Computed values

When the aqueous reaction HF + H13FSi9 (SMILES F[Si]12[SiH2][SiH]3[SiH2][SiH]([SiH2][SiH]1[SiH2]3)[SiH2]2) → H14F2Si9 (SMILES F[Si]1(F)[SiH2][SiH]2[SiH2][SiH2][SiH2][SiH]([SiH2]2)[SiH2]1) (1 M undissociated species in pure water, implicit solvent only) is calculated with PBE0-D3(BJ)/SMD//B3LYP-D4 (remark: checked against only a few measurements; the continuum hydrates HF too weakly), the Gibbs energy of reaction at 25 °C is -84.4 kJ/mol. When rutile-phase TiO2 containing 2 Sc in place of Ti and 1 vacant O site per 8 formula units (lowest-energy configuration found, (110) film under -2% biaxial strain, space group Imm2, ideal rutile axes with a ≤ b) is calculated with PBEsol (remark: not checked against measurements; for one orientation of the dopants; undoped rutile TiO2 comes out much too soft; includes local shifts around the defects), the mean polar displacement of Ti along a is 0.076 Å, the mean polar displacement of Ti along b is 0.076 Å, the mean polar displacement of Ti along c is 0.000 Å and the ionic polarization from formal charges is 10.1 μC/cm². When the band of the rock of SiH3 bonded to Si (2 modes per cell) at the reacting site after the step Si2H6(g) → SiH3* + SiH3* (at the two atoms of one dimer (bare Si and bare Ge)) on Si(001)-2×1 with all other surface sites capped by H (cell area 2.4 nm²) is calculated with PBEsol (remark: not checked against measurements; the product may have lower forms), the infrared intensity (per cell, field normal to the surface) is 1.1 km/mol. When the Ni_i defect in 4H-SiC (P6_3mc) (spin state with total moment 2 μB for defect charge +2 and 1 μB for defect charge +1, metastable form of the defect at charge +1) is calculated with r2SCAN (remark: such barriers missed their lab check, and real ones can be far lower), the classical capture barrier from the configuration-coordinate curves (hole capture at charge +1) is 0.05 eV and the Marcus capture barrier (hole capture at charge +1) is 0.04 eV. When a Zn atom (neighbours O at 1.89, 1.89 and 1.91 Å; H at 1.86 Å; nearest metal Zn at 3.04 Å; 1.86 Å from the defect) at an O vacancy holding two H (charge +1; as H2; the missing O was bonded to 2 In, 1 Ga and 1 Zn; nearest metals Zn at 2.3 Å, In at 2.3 Å, In at 2.5 Å, Ga at 2.5 Å and In at 3.3 Å) in amorphous phase of In-Ga-Zn-O with 1:2:1 cation stoichiometry is calculated with HSE06 on r²SCAN geometries (remark: not checked against measurements; a learned potential made the glass; the isotropic part lacks core polarization; this form is never the stable one in HSE06), the isotropic ⁶⁷Zn hyperfine coupling is 59.5 MHz, the principal ⁶⁷Zn hyperfine value (smallest in size) is 52.1 MHz, the principal ⁶⁷Zn hyperfine value (middle in size) is 53.8 MHz and the principal ⁶⁷Zn hyperfine value (largest in size) is 72.5 MHz. When a Ga atom (bonded to 4 O at 1.83 to 1.89 Å) in amorphous In-Ga-Zn oxide (In:Ga:Zn = 2:2:1) (defect-free, quenched sample 6) is calculated with HSE06 on r²SCAN geometries (remark: such values missed their lab check; a learned potential made the glass), the quadrupole coupling C_Q of ⁷¹Ga is -12.2 MHz. We ran r2SCAN on an O vacancy near the interface of SiO2 on the polar faces of Al0.25Ga0.75N (1.0 Å into the amorphous SiO2 from interface 1, the metal face, (0001), of Al0.25Ga0.75N against SiO2, total charge 0, reaction: the O vacancy + H2 → 2 H on its cations) (remark: one path at one site in one model; the reactants have a lower arrangement; not checked against measurements) and found that its energy of the initial state relative to the neutral site alone and H2 in the gas is 0.56 eV. When the reactant complex (RC) of the protolysis RhF6(g) + N2H4(g) → Rh(NH2NH)F5(g) + HF(g) (S = 3/2) is calculated with PBE0-D3(BJ)//ωB97X-D3(BJ) (remark: not checked against measurements), the enthalpy at 298 K relative to the separated reactants is -314.7 kJ/mol. When TiCl4 adsorbed on hydroxylated anatase TiO2(001), with 4.7 terminal OH per nm² (coverage 0.78 per nm², intact) is calculated with r²SCAN+rVV10 (remark: not checked against measurements; the real surface's reconstruction is left out; a bond of the surface opens), the adsorption energy (negative if bound) is -1.51 eV. When a N_O-Va_O pair in monoclinic HfO2 (defect charge +3, O site with CN = 3, C1 point symmetry) is calculated with PBEsol at r²SCAN's lattice, the bond length N-O (at the defect) is 1.502 Å. When the second transition state in the aqueous cleavage of the Si-N bond of Si(NH2)F2-N(SiH3)2 (a cluster model of silicon nitride) by water (3 further explicit waters, in pure water, associative path; at this point: 3 H transfers) is calculated with ωB97M-V/SMD//B3LYP-D4, the Si-N Wiberg bond order (bond to the leaving group) is 0.71, the intrinsic atomic orbital charge on the central Si is 1.87 e and the intrinsic atomic orbital charge on the leaving N is -1.32 e. When the vapor-phase elimination of atomic Cl from WH2Cl4 to give WH2Cl3 is calculated with ωB97M-V//ωB97X-D3(BJ) (remark: not checked against measurements; a structure keeps a stray imaginary mode), the bond dissociation energy at 0 K is 2.55 eV.